Calculated properties

Formula & Symmetry & System & Functional & Remark & Result \\
\hline
Co & P63/mmc & cleavage through a sheet of Mo on Co sites in the (0001) plane, 4.78 Mo per nm² or 1 per 4 primitive cells of the plane, neutral cell, cut between atomic planes 1.98 Å apart & r2SCAN+rVV10 on rescaled PBEsol geometries & not checked against measurements & W_sep(with Mo) − W_sep(pure) per Mo atom for rigid cleavage 0.03 eV; peak tensile stress in unrelaxed cleavage, approximated by the stress at PBEsol's peak-stress opening 35.7 GPa; estimated change in peak cohesive stress (σ_max − σ_max,pure)/σ_max,pure at the PBEsol peak-traction opening -3.1 % \\
α-Al2O3 & R-3c & Fe on Al's site, in its lowest form at each charge & DD-r2SCAN & the supercell may bias an open shell's anisotropy; not checked against measurements & lowest principal elastic dipole moment at charge -1 and EF = Ev (positive sign: defect expands the lattice) 5.0 eV; middle principal elastic dipole moment at charge -1, Fermi level at VBM (sign convention: positive expands the crystal) 15.0 eV; largest eigenvalue of the defect force-dipole tensor at charge -1, with the Fermi level at the valence band edge (positive when the defect expands the lattice) 16.2 eV \\
SiH₂N(CH₃)₂* → SiHN(CH₃)₂* + H* on the Si-terminated tetragonal MoSi₂(112) surface & - & - & rev-vdW-DF2 & this method missed its lab check & activation energy from the adsorbed reactant 0.70 eV \\
osmium (Os) & P6₃/mmc & freestanding 0.64-nm-diameter nanowire oriented along the [0001] direction, 10 atoms/cell & r²SCAN & this method missed its lab check on elements' work functions; magnetic here, unlike the bulk, perhaps spuriously & WF 4.66 eV \\
cubic scandium oxide & Ia3̄ & interstitial As & HSE06 & a lower state may be missing; a further charge may be stable; this method missed its lab check & highest stable charge q 5 e \\
bare monoclinic HfO2(-111) & - & B atom (in B2H6; bonded to 4 H, and to Hf of the surface) of reacted B2H6 (rearranged), coverage 0.76 per nm² & HSE06 ΔSCF on r2SCAN+rVV10 geometries & not checked against measurements; other products may be lower & B 1s CLS vs. the B site with 4 H and one B as bonded neighbors in gas-phase B₂H₆ -3.17 eV \\
clean (001)-oriented C54 TiSi₂ surface & - & I atom (bonded to Hf, and to Ti of the surface; one of 4 alike) of intact adsorbed HfI4, coverage 0.64 × 10¹⁴ cm⁻² & r2SCAN on r2SCAN+rVV10 geometries & the thin slab distorts; the surface is metastable, as it has a lower form & Q_Bader of I (ground state) -0.58 e; final-state Bader charge of I, including the core-hole charge -0.03 e; extra electrons in the adsorbate's Bader volumes with the core hole relative to the ground state (overestimate of charge transfer) 0.60; max–min spread in initial-state I 3d5/2 chemical shifts among like atoms 0.25 eV \\
a-In–Ga–Zn–O with cation ratio In:Ga:Zn = 4:1:1 & - & O atom (bonded to 2 In and 2 Zn; to 3 In without the defect; 3.58 Å from the defect) at interstitial H (charge +1; as a hydroxyl; nearest metals Zn at 2.2 Å, Zn at 2.3 Å, In at 2.7 Å, In at 2.7 Å and In at 2.8 Å) & r²SCAN & such values missed their lab check; a learned potential made the glass; includes a lasting rearrangement of the glass; the sign means little, as η is near 1 & C_Q (e²qQ/h) of ¹⁷O -3.34 MHz; asymmetry parameter η of the electric field gradient tensor 0.96 \\
tantalum (Ta) & Im3̄m & substrate-free layer, 1.15 nm thick, parallel to the (111) plane, 12 atomic layers thick, [101̄] transport at 300 K, states projected onto atom-centered spheres & r²SCAN & magnetic here, unlike the bulk, perhaps spuriously; functionals differ widely on its moments & fraction of the ballistic conductance carried by layer 1 from the top 7.3 %; fraction of the ballistic conductance carried by layer 2 from the top 9.2 %; fraction of the ballistic conductance carried by layer 3 from the top 5.5 %; fraction of the ballistic conductance carried by layer 4 from the top 8.3 %; fraction of the ballistic conductance carried by layer 5 from the top 10.0 %; fraction of the ballistic conductance carried by layer 6 from the top 9.6 % \\
W_In + H near the a-Al₂O₃/bixbyite-In₂O₃(001) interface & - & depth into In₂O₃ (bixbyite) from interface 1: 0.9 Å & HISS & one site in one model; shallow levels aren't counted; the passivant doesn't stay bonded at the defect; its depth differs with its charge & net charge of the most stable defect state at EF − EV = 0 in bixbyite In₂O₃ 4 e; energetically favoured charge state with the Fermi level at the CB edge of bixbyite-phase In₂O₃ 3 e \\
CH₃CH₂CH₂C* → CH₃CH₂CHC* + H* on Ir(211) & - & - & rev-vdW-DF2 & this method missed its lab check & activation energy from the adsorbed reactant 0.45 eV \\
low-density amorphous structure of InGaZnO₄ at 5.53 grams per cubic centimetre & - & H atom (neighbours Zn at 1.76 Å (which has 3 O), In at 1.94 Å (5 O); nearest O at 2.44 and 2.51 Å) at interstitial H (charge -1; as H on metal; nearest metals Zn at 1.8 Å, In at 1.9 Å, Zn at 2.5 Å, Ga at 2.8 Å and In at 3.1 Å) & LAK on r2SCAN geometries & such values missed their lab check, which had only other elements; a learned potential made the glass; usually not the lowest form at this charge & ²H NMR quadrupolar coupling parameter C_Q -0.033 MHz; asymmetry parameter η of the electric field gradient tensor 0.71 \\
gas-phase dissociation WCp(CO)2(NO) → WCp(CO)2 + NO & - & - & r2SCAN-D4//ωB97X-D3(BJ) & not checked against measurements; a ground state's spin is unsure & bond dissociation energy at 0 K 4.50 eV \\
rock-salt niobium carbide & - & r2SCAN lattice parameters and atomic positions & r2SCAN + Boltzmann transport with a constant relaxation time & this method missed its lab check on Hall coefficients for a constant mean free path & ordinary RH (295 K, B → 0) -0.925 ×10⁻¹⁰ m³/C \\
isolated neutral Cl–Ca atom pair & - & in the lowest electronic state located & scalar-relativistic r2SCAN & - & ΔE from the lowest to the next-lowest electronic configuration found at R = 0.15 Å 0.27 eV; ΔE from the lowest to the next-lowest electronic configuration found at R = 0.2 Å 0.50 eV; ΔE from the lowest to the next-lowest electronic configuration found at R = 0.25 Å 0.82 eV; ΔE from the lowest to the next-lowest electronic configuration found at R = 0.35 Å 0.61 eV; ΔE from the lowest to the next-lowest electronic configuration found at R = 0.4 Å 0.12 eV; ΔE from the lowest to the next-lowest electronic configuration found at R = 0.45 Å 0.67 eV \\
amorphous Si₃N₄ surface with 4.3 NH₂ nm⁻² and 4.3 NH nm⁻² & - & reaction N-H* + ZrCp(NMe2)3 → N-Zr(C5H5)(NMe2)2* + HNMe2 (ZrCp(NMe2)3 = (cyclopentadienyl)tris(dimethylamido)zirconium), surface cell area 1.16 nm², p = 10 Pa & transition-state theory on ωB97M-V//r2SCAN+rVV10 & r2SCAN+rVV10 missed its lab check on sticking probabilities; its edge-sharing tetrahedra may be unusually reactive; one patch of a glass that a learned potential made; the slab has a lower form & Arrhenius activation energy of the reaction from the adsorbed state at 250 °C 0.49 eV; log10[k(250 °C)/s⁻¹] for the adsorbed precursor state reacting 6.2; log kb (base 10, backward reaction, s⁻¹) at 250 °C 8.2; base-10 logarithm of the reactive sticking coefficient, 250 °C -2.3 \\
diamond-cubic germanium & - & substitutional Se dopant & r2SCAN with HSE06 band edges & an unsure finite-size correction; unreliable, as a larger cell changes the relaxation energy greatly; this method missed its lab check on levels & ⟨ħω⟩ (h⁺ capture, initial q = 0) 22 meV \\
ruthenium monosilicide (RuSi) & Pm3̄m & substitutional Cl impurity at the Si site & PBEsol & not checked against measurements & ΔEf relative to the most stable Cl site (Ru-rich limit set by E_f = 0 for a native defect) 0.00 eV; ΔEf relative to the most stable Cl site (Si-rich limit set by E_f = 0 for a native defect) 1.16 eV; formation energy relative to the most stable Cl site, at the midpoint of the chemical potential range 0.00 eV \\
B3 Ru2 & P6₃/mmc & - & PBEsol & not checked against measurements & areal ballistic conductance for transport normal to the (0001) plane 0.353 ×10¹⁵ S/m²; areal ballistic conductance for transport normal to the (101̄0) plane 0.504 ×10¹⁵ S/m²; areal ballistic conductance for transport normal to the (112̄0) plane 0.538 ×10¹⁵ S/m²; areal ballistic conductance for transport normal to the (101̄1) plane 0.516 ×10¹⁵ S/m²; average Sharvin conductance per unit area over all plane orientations 0.510 ×10¹⁵ S/m² \\
vacuum-separated ZrO₂ (110) slab containing 12 cation planes and constructed from the tetragonal structure (space group P42/nmc) & - & indexing cell: 3.6 × 3.6 × 5.2 Å, adsorbates: none & r2SCAN+rVV10 & this method missed its lab check; it may have no barrier to the lower form; only metastable & expansion (+) or contraction (−) of the 1–2 cation layer spacing relative to bulk (numbering starts at the outermost layer, both faces averaged) 5.0 %; expansion (+) or contraction (−) of the 2–3 cation layer spacing relative to bulk (numbering starts at the outermost layer, both faces averaged) 1.8 %; expansion (+) or contraction (−) of the 3–4 cation layer spacing relative to bulk (numbering starts at the outermost layer, both faces averaged) 0.9 %; expansion (+) or contraction (−) of the 4–5 cation layer spacing relative to bulk (numbering starts at the outermost layer, both faces averaged) 0.5 %; expansion (+) or contraction (−) of the 5–6 cation layer spacing relative to bulk (numbering starts at the outermost layer, both faces averaged) 0.2 %; expansion (+) or contraction (−) of the 6–7 cation layer spacing relative to bulk (numbering starts at the outermost layer, both faces averaged) 0.1 % \\
H₂ adsorbed at the (011) face of IrSi with Si termination (axis convention b < a < c) & - & - & optB88-vdW//rev-vdW-DF2 & the same calculation in rev-vdW-DF2 missed its lab check on binding energies & harmonic Gibbs free energy of adsorption at 10 Pa and 200 °C 0.65 eV; harmonic Gibbs free energy of adsorption at 10 Pa and 300 °C 0.79 eV; harmonic Gibbs free energy of adsorption at 10 Pa and 400 °C 0.92 eV \\
Al(CH3)F2 adsorbed on Al-terminated γ-TiAl(110) & - & - & rev-vdW-DF2 & - & minimum Al(ads)-Al(surf) bond distance 2.82 Å; smallest bond length between Al of the adsorbate and Ti of the surface 2.86 Å; smallest bond length between F of the adsorbate and Al of the surface 1.88 Å; aluminum–carbon bond length in the adsorbate 1.96 Å; carbon–hydrogen bond length in the adsorbate 1.10 Å; aluminum–fluorine bond length in the adsorbate 1.86 Å \\
wurtzite GaN & P63mc & Mn on Ga's site next to a vacancy of Ga, net spin 4 μB at charge +1 and 5 μB at charge 0 & HISS & a lower electronic state was found; the spin is unsure; such barriers missed their lab check, and real ones can be far lower & Marcus barrier for electron capture in charge state +1 1.92 eV; Marcus barrier height for hole trapping at the defect with charge 0 0.00 eV \\
aqueous transformation of the reactants HCl and Zn(OH)(OSn(OH)₃)(H₂O)₂ into the products Sn(OH)₄ and ZnCl(OH)(H₂O)₂ & - & un-ionized molecules at 1 M in pure water, without explicit solvation & LC-ωPBE-D3(BJ)/SMD//B3LYP-D4 & checked against only a few measurements & Gibbs free energy of reaction at 25 °C -106.9 kJ/mol \\
α-cristobalite SiO₂(101) slab with single (Q3) silanols at a coverage of 4.9 nm⁻² & - & Si atom (in C2H7OSi; bonded to O and 2 C, and to O of the surface) of the adsorbed product of the step O-SiMe2(NMe2)* + H2O → O-SiMe2(OH)* + HNMe2 (earlier: SiMe2(NMe2)2 binds at O-H and loses NMe2 as HNMe2), coverage 0.61 × 10¹⁴ cm⁻² & r2SCAN+rVV10 & the product may have lower forms & bonded Si–O distance 1.66 Å; bonded Si–C distance 1.85 Å; silicon–oxygen bond distance to the surface 1.63 Å; height along the surface normal, measured from the adsorbate-free slab's topmost heavy atom 1.5 Å \\
hydrogenated amorphous silicon carbide (a-SiC:H, 42 at.% H, Si₄₀C₄₄H₆₀ cell) & - & reaction Si-CH3 + H2O → Si-OH + CH4 of one molecule with one Si-CH3 bond, at one 1.88 Å bond picked for a low transition state, with the attacked Si bonded to 2 C and 2 Si, and the leaving C to 3 H and 1 Si at angles of 108°, 109° and 114° to the bond & PBE0-D3(BJ) on r2SCAN+rVV10 geometries & the same calculation in r2SCAN+rVV10 missed its lab check on reaction energies; the glass is a bond-switching model & energy change on reaction (starting from the free gas and the empty glass, by-product lost to the gas phase, negative if energetically favoured) -1.09 eV \\
interstitial hydrogen in amorphous Ga₂O₃ & - & 180-atom model no. 1 & HSE06 (relaxed in HSE06) + transition-state theory with r2SCAN prefactors & a learned potential made the glass; the activation energy is too high, to judge by measurements & log10 defect diffusivity (cm²/s), 100 °C, EF at conduction band minimum, trapping at q = -1 -19.9; log10 defect diffusivity (cm²/s), 200 °C, EF at conduction band minimum, trapping at q = -1 -15.7; log10 defect diffusivity (cm²/s), 300 °C, EF at conduction band minimum, trapping at q = -1 -13.0; log10 defect diffusivity (cm²/s), 400 °C, EF at conduction band minimum, trapping at q = -1 -11.1 \\
the gas-phase ion-pair formation e⁻ + RhOF → RhF⁺ + O⁻ + e⁻ & - & - & CCSD(T)//ωB97X-D3(BJ) & not checked against measurements; some of this molecule's thresholds have a large triples correction & thermochemical threshold Eth(0 K) 12.01 eV \\
bare Rh(111) & - & C atom (in C2H6In; bonded to 3 H and In; one of 2 alike) of the adsorbed product of the step InMe3 → InMe2* + Me*, coverage 1.01 per nm² & r2SCAN+rVV10 & the product may have lower forms & bonded C–H distance 1.09 Å; bonded C–In distance 2.18 Å; height along the surface normal, measured from the adsorbate-free slab's topmost heavy atom 3.5 Å \\
SiCl3CH3 adsorbed on Si-terminated Mo5Si3(110) & - & - & detailed balance with unit sticking on optB88-vdW//rev-vdW-DF2 & the same calculation in rev-vdW-DF2 missed its lab check on binding energies & log10 k_des (s⁻¹) at 200 °C 11.0; log10 k_des (s⁻¹) at 300 °C 11.8; log10 k_des (s⁻¹) at 400 °C 12.3 \\
conversion of surface-bound Al(CH₃)₂ and MoCl₄ into surface-bound Al(CH₃)₂Cl and MoCl₃ on Mo(111) & - & - & optB88-vdW//rev-vdW-DF2 & this method puts whole depositions too far uphill & reaction energy relative to isolated adsorbed species, without coadsorbate interactions -1.94 eV \\
H-passivated Si(111) surface with one H per top-layer Si & - & ordered monolayer of the alkyne C12H5F17 (Si-H* + R-C≡CH → Si-CH=CHR*, R = 1H,1H,2H,2H-perfluorodecyl), 2.61 molecules/nm², 1 per cell & rev-vdW-DF2 & this kind of calculation missed its lab check; such tilts were far too large & angle between the chain axis and the surface normal 48 ° \\